DFT results

We ran r2SCAN+rVV10 on a lone Si ad-atom on Al(100) (remark: not checked against measurements) and found that its adsorption energy from the free atom (negative if bound) is -4.636 eV.
We ran DD-PBE0 on HSE06 geometries on S_N-V_Ga in wurtzite gallium mononitride (charge state 0, total spin 1, approximate point group C1) and found that its net spin on all the Ga atoms is -0.01 electrons, its net spin on all the N atoms is 1.95 electrons and its net spin on all the S atoms is 0.06 electrons.
When an O vacancy with added H (charge +3; 1.2 Å into the amorphous In3GaZn2O8 from the interface; nearest its centre are H at 0.0 Å, O at 1.0 Å and O at 1.9 Å) in a stack of amorphous Al2O3 on amorphous In3GaZn2O8 is calculated with PBEsol on HSE06 geometries (remark: atoms' shifts narrowly missed their lab check; one small model of the interface; includes a wider rearrangement of the stack; atoms move off their sites; the passivant doesn't stay bonded at the defect), the initial-state O 1s binding-energy shift caused by the defect (one atom 1.0 Å from the defect's centre) is 1.77 eV, the initial-state O 1s binding-energy shift caused by the defect (one atom 1.9 Å from the defect's centre) is 0.37 eV, the initial-state Al 2p binding-energy shift caused by the defect (one atom 2.4 Å from the defect's centre) is 1.70 eV, the initial-state In 3d binding-energy shift caused by the defect (one atom 2.7 Å from the defect's centre) is 0.69 eV, the initial-state Zn 2p binding-energy shift caused by the defect (one atom 2.7 Å from the defect's centre) is 0.43 eV and the initial-state O 1s binding-energy shift caused by the defect (one atom 2.8 Å from the defect's centre) is 0.91 eV.
We ran r2SCAN ΔSCF on r2SCAN+rVV10 geometries on a surface Ti atom (bonded to 6 O; 1.4 Å below the adsorbate-free surface's top heavy atom) beside the adsorbed product of the step O-H* + Ti(OEt)4 → O-Ti(OEt)3* + EtOH on hydroxylated anatase TiO2 (001) facet with 4.7 singly coordinated OH groups per nm² (adsorption density 0.78 nm⁻²) (remark: its lab check passed, but had no case like this; the real surface's full reconstruction is left out; its calibration, in a metal, may not carry over; the product may have lower forms; less sure for a transition metal in a compound) and found that its core-level Ti 2p3/2 binding energy (from the vacuum level of the adsorbate-free surface, calibrated to one measured line) is 463.11 eV.
We ran r2SCAN on HSE06 geometries on Mg on Ga's site next to Zn on Ga's site in zinc-blende GaP (space group F-43m) (charge -1, spin 1/2, about Cs symmetry, nucleus: Mg with 4 P at 2.45 to 2.52 Å, part of the defect, 2.52 Å from the atom with the most spin) (remark: probably depends on the cell's size; the isotropic part lacks core polarization) and found that its isotropic ²⁵Mg hyperfine coupling a is 0.42 MHz and its axial ²⁵Mg hyperfine coupling b (A∥ = a + 2b) is -1.06 MHz.
We ran r2SCAN+rVV10 on the etch step (*O)3Si(CH3) + Cl(g) → (*O)3Si(CH2•) + HCl(g) (Cl• taking H) on hydroxylated α-cristobalite SiO2(101) (4.9 OH/nm², single silanols) (1.63 nm² slab model) (remark: not checked against measurements; the product is barely a minimum; without the halogen atom's spin-orbit coupling) and found that its reaction energy (from the separated reactants to the adsorbed products, before desorption) is -0.37 eV.
We ran rev-vdW-DF2 on SiH2(NHtBu)2 adsorbed on W(110), with half a layer of O in threefold hollows (2×1) (coverage 0.59 × 10¹⁴ cm⁻², molecular state) (remark: not checked against measurements; at best metastable, as a reacted form is lower in r2SCAN+rVV10) and found that its adsorption energy (negative if bound) is -1.25 eV.
When the reaction Cl* + H* → HCl(g) (recombinative desorption) at two bonded surface atoms (Ga-Cl and Sb-H) on otherwise clean GaSb(110) surface (lateral cell area of 1.58 nm²) is calculated with transition-state theory on RPBE//r2SCAN+rVV10 (remark: r2SCAN+rVV10 missed its lab check on barriers), the log10 of the rate constant of crossing the barrier in s⁻¹ (400 °C) is 5.2, the log10 of the rate constant of crossing the barrier in s⁻¹ (550 °C) is 6.7 and the log10 of the rate constant of crossing the barrier in s⁻¹ (700 °C) is 7.7.
When N replacing O near the interface of SiO2 on the polar Al0.25Ga0.75N surfaces (5.5 Å into the amorphous SiO2 from interface 2, the N face, (000-1), of Al0.25Ga0.75N against SiO2, at a site bonded to 2 Si, Fermi level at the VBM of Al0.25Ga0.75N, against N2 molecules and O2 molecules) is calculated with HSE (remark: one site in one model; not converged with the cell's size; not checked against measurements), the formation energy (charge +2) is 1.63 eV.
When an O atom (bonded to 2 In and 2 Zn; 3.38 Å from the defect) at interstitial H (charge +1; as a hydroxyl; nearest metals Zn at 2.4 Å, Zn at 2.5 Å, Zn at 2.6 Å, In at 2.7 Å and Zn at 3.0 Å) in amorphous In-Zn oxide (In:Zn = 1:2) is calculated with r²SCAN (remark: not checked against measurements; a learned potential made the glass; without the cell's charged background, about 0.2 eV higher per unit of positive charge; with the core hole its sign may differ), the initial-state O 1s binding-energy shift (relative to its element's mean in the defect-free film) is 0.14 eV and the initial-state O 1s binding-energy shift (relative to the same atom without the defect) is 0.04 eV.
When CH3CH2I* → CH3CHI* + H* on Mo(110) precovered with 5.3 I/nm² (lateral cell area: 1.12 nm²) is calculated with optB88-vdW//rev-vdW-DF2 (remark: the same calculation in rev-vdW-DF2 missed its lab check on clean surfaces' barriers; the barrier may be too high, as the path starts above the reactants' lowest state; the layer rearranges into a higher form than its reference, and a lower one may exist; the clean surface's value is doubtful), the energy of the transition state less that on the clean surface, both relative to the gas is 1.49 eV.
We ran r2SCAN on r2SCAN+rVV10 geometries on a C atom (in a molecule with no bond to the surface; bonded to 2 C; one of 2 alike) of intact adsorbed 3-hexyne on hydroxylated (0001) surface of α-Al2O3 with a bridging OH density of 15.3 nm⁻² (adsorption density 0.73 nm⁻²) and found that its Bader charge of C (ground state) is -0.51 e, its Bader charge of C (with the core hole, counting its charge) is -1.29 e and its adsorbate's gain of Bader electrons with the core hole (which overstates the charge transfer) is 0.08.
We ran RPBE//rev-vdW-DF2 on the reaction NiCp(NO)* → Ni(cyclo[CCHCHCHCH])(NO)* + H* on Si-terminated NiSi2(111) precovered with 7.8 Cl per nm² (lateral cell area: 1.15 nm²) (remark: the surface itself rearranges; the layer rearranges into a higher form than its reference, and a lower one may exist; any barrier to entering the layer is left out) and found that its energy of the transition state relative to the gas-phase reactant is 3.85 eV.
When an F atom (bonded to Ta; 4.4 Å above the adsorbate-free surface's top heavy atom) of intact adsorbed TaF5 on bare Ir(111) (coverage 0.98 per nm²) is calculated with r2SCAN on r2SCAN+rVV10 geometries, the Bader charge of F (ground state) is -0.60 e.
We ran PBE0-D3(BJ)//ωB97X-D3(BJ) on the vapor-phase conversion of RhCl(PF3)2 to Rh(CH3N(CH3)NH)(PF3)2 by protonolysis with (CH3)2NNH2 (byproduct HCl) (remark: the same calculation in ωB97M-V missed its lab check on transition metals' reaction enthalpies) and found that its reaction enthalpy at 298 K is -18.6 kJ/mol.
When N substituting for Si, plus added H, near the SiO2/Si(001) interface in structural model 2 (depth in a-SiO2 = 0.8 Å, relative to interface 1) is calculated with r²SCAN (remark: one site in one model; includes a wider rearrangement of the stack; its rebonding leaves an atom further out short of a bond; its depth differs with its charge; not checked against measurements), the binding energy (positive if bound) relative to a free H atom (charge +1 before and after) is 2.19 eV, the binding energy (positive if bound) relative to a free H atom (Fermi level at the VBM of Si) is 3.50 eV and the binding energy (positive if bound) relative to a free H atom (Fermi level at mid-gap of Si) is 3.88 eV.
When C_O-La_Zr in ordered Hf0.5Zr0.5O2 (space group Pc, no. 7) (ferroelectric orthorhombic phase with alternating (001) planes of Hf and Zr, q = -1, at the O site neighboring 2 Hf at 2.13–2.25 Å and 2 Zr at 2.13–2.26 Å) is calculated with r²SCAN, the Bader charge of Hf (one atom 2.8 Å from the defect's centre) is 2.56 e, the Bader charge of O (one atom 3.0 Å from the defect's centre) is -1.35 e, the Bader charge of O (one atom 3.1 Å from the defect's centre) is -1.31 e, the Bader charge of O (mean over 2 atoms 3.2 Å from the defect's centre) is -1.31 e, the Bader charge of O (one atom 3.3 Å from the defect's centre) is -1.34 e and the Bader charge of O (one atom 3.7 Å from the defect's centre) is -1.31 e.
We ran BEEF-vdW on rev-vdW-DF2 geometries on an ordered monolayer of the amine C10H6F17N (R-NH2 → RNH2*, R = 1H,1H,2H,2H-perfluorodecyl) on bare Ni(111) surface (molecules packed at 3.21 per nm², 1 to a cell) (remark: this kind of calculation missed its lab check; such changes were mostly too negative) and found that its change in work function on coating is -1.32 eV.
We ran RPBE on a 5-atom Ta cluster on the bare TaC(100) surface (lowest total energy among the structures sampled, no cluster-surface reaction) (remark: the same calculation in r2SCAN+rVV10 missed its lab check; the intact adatom is only metastable) and found that its binding energy per atom against isolated adatoms (positive if bound) is 1.65 eV and its energy to detach one atom as an isolated adatom is 1.40 eV.
We ran r2SCAN + Landauer transport on the (11-25)[1-100] symmetric tilt grain boundary of hcp Zr (remark: this method missed its lab check; may depend on the cell's size; the boundary changed form in its last relaxation) and found that its specific resistance is 3.48 fΩ m², its mean electron reflection probability is 66.5 % and its Landauer conductance per area is 0.1910 ×10¹⁵ S/m².
When an Os_Hf center in baddeleyite-type hafnium(IV) oxide (charge +2, spin 1, about C1 symmetry, nucleus: O with 1 Os at 1.97 Å and 2 Hf at 2.12 Å, 1.97 Å from the atom with the most spin) is calculated with HSE, the principal ¹⁷O hyperfine value (smallest in size) is 1.31 MHz, the principal ¹⁷O hyperfine value (middle in size) is -2.03 MHz, the principal ¹⁷O hyperfine value (largest in size) is -12.7 MHz and the core-polarization part of the isotropic ¹⁷O hyperfine coupling is 2.90 MHz.
When a Ge dangling bond (backed by three Ge) near the interface of SiO2 on Ge(001) (0.7 Å into the Ge from interface 1, total charge 0, reaction: Ge• + HCl → Ge-Cl + H) is calculated with HSE (remark: one path at one site in one model; the released atom ends up bonded, not free; an end point may not be fully relaxed; not checked against measurements), the energy of the final state relative to the neutral dangling bond alone and HCl in the gas is 0.67 eV.
We ran HSE on substitutional P on an In site near the Al2O3/InP(001) interface with In-terminated InP (distance into InP from interface 1 of 0.4 Å, interface 1 being the upper (001) face of InP with cation termination, against Al2O3, neighbours 3 O + 2 P) (remark: one site in one model; one charge is only metastable; a charge may be bound only by the small cell; this method missed its lab check) and found that its transition level above valence band of amorphous Al2O3 (0/-2) is 3.48 eV and its transition level below conduction band of amorphous Al2O3 (0/-2) is 1.96 eV.
We ran LAK on r2SCAN geometries on GaP:Si (F-43m, [Si] = 1.5×10²¹ cm⁻³, 6.25% of the Ga sublattice) (periodically repeated neutral dopants, lattice constants fixed at the undoped r2SCAN values, no SOC) (remark: not checked against measurements) and found that its shift of the valence band edge on doping (aligned at the host's cores) is -0.111 eV, its spectral weight kept by the valence band edge is 97 %, its share of the valence band edge on Si is 0.7 %, its shift of the conduction band edge on doping (aligned at the host's cores) is -0.159 eV, its spectral weight kept by the conduction band edge is 95 % and its share of the conduction band edge on Si is 6.1 %.
We ran ωB97M-V/SMD//B3LYP-D4 on the first intermediate in the aqueous cleavage of the Ge-O bond of Ge(OH)3-OGe(OH)3 (a cluster model of GeO2) by HF (1 further explicit water, etchant at 1 mol/L, associative path; at this point: adduct) and found that its Ge-O Wiberg bond order (bond to the leaving group) is 0.59, its intrinsic atomic orbital charge on the central Ge is 1.77 e, its intrinsic atomic orbital charge on the leaving O is -0.96 e and its Ge-F Wiberg bond order (new bond) is 0.47.
We ran r²SCAN on a missing arsenic atom near the interface of Al0.25Ga0.75As coherently grown on GaAs(001) (in the Al0.25Ga0.75As, 5.0 Å away from interface 1, site bonded to 1 aluminum and 3 gallium atoms) (remark: one site in one model; the defect moves or rebonds away from this site; includes a wider rearrangement of the stack; not converged with the cell's size; the same calculation in HSE06 missed its lab check) and found that its effective correlation energy U (charge -2) is -0.22 eV.
When the first intermediate in the NH3-assisted hydrolysis of the Si-N bond of the silicon nitride cluster model Si(NHSiH3)(NH2)2-NH2 in aqueous solution (3 further explicit waters, etchant at 1 mol/L, associative path; at this point: adduct) is calculated with B3LYP-D4/C-PCM, the Si-N distance (bond to the leaving group) is 1.870 Å, the Si-O distance (new bond) is 1.847 Å and the angle between the new bond and the bond to the leaving group is 176 degrees.
When a surface Co atom (bonded to 9 Co, and to Al of the adsorbate; 0.2 Å above the adsorbate-free surface's top heavy atom; one of 2 alike) beside the adsorbed product of the step AlHMe2 → AlMe2* + H* on clean Co(0001) surface (adsorption density 1.19 nm⁻²) is calculated with RPBE ΔSCF on r2SCAN+rVV10 geometries (remark: its lab check passed, but had no case like this; the product may have lower forms; about the mean of a spin-split line), the core-level Co 2p3/2 binding-energy shift (relative to the substrate's own line) is -0.13 eV.
We ran B2GP-PLYP-D3(BJ)//ωB97X-D3(BJ) on the gas-phase dissociative ionization e⁻ + LaCp2(SH) → LaCp(SH) + Cp⁺ + 2 e⁻ (remark: not checked against measurements) and found that its thermochemical threshold energy at 0 K is 12.84 eV.
We ran rev-vdW-DF2//r2SCAN+rVV10 on the reaction Cl(g) → Cl(surface) on (100) surface of Si0.5Ge0.5, reconstructed p(2×2) with buckled dimers and initially bare, after adsorbing 6.5 Cl per square nanometre (A = 1.23 nm² per surface cell) (remark: r2SCAN+rVV10 missed its lab check on metals; one random arrangement of the alloy) and found that its mean reaction energy (from zero up to this coverage) is -3.67 eV.
We ran PBEsol on r2SCAN geometries on one impact of a neutral 50 eV Ar atom on β-Si3N4(0001) with 6.0 NH2 and 6.0 NH per nm² after 4.0 NH2 per nm² were exchanged for F (normal incidence, impact line 1.43 Å from a F atom 0.2 Å below the top and 1.64 Å from a H atom 0.8 Å below the top, slab at 0 K, at peak force on the projectile) (remark: not checked against measurements; one trajectory, not a mean) and found that its potential energy (relative to the slab at rest and the projectile far away) is 19.72 eV.
We ran transition-state theory on HSE06-D3(BJ)//r2SCAN+rVV10 on the reaction B2H6(g) → BH3* + BH3* (dissociative adsorption; the two halves go to opposite ends of two neighbouring dimers) at whichever two nearby dimer atoms give the lowest path (bare Si and bare Si) on clean Si(001)-(2×1) (lateral cell area of 2.36 nm²) (remark: r2SCAN+rVV10 missed its lab check on barriers) and found that its log10 of the rate of crossing the barrier in s⁻¹ (from the gas at 1 Torr, per free site, 400 °C) is 4.6, its log10 of the rate of crossing the barrier in s⁻¹ (from the gas at 1 Torr, per free site, 600 °C) is 4.1, its log10 of the rate of crossing the barrier in s⁻¹ (from the gas at 1 Torr, per free site, 800 °C) is 3.8 and its log10 of the rate of crossing the barrier in s⁻¹ (from the gas at 1 Torr, per free site, 1000 °C) is 3.7.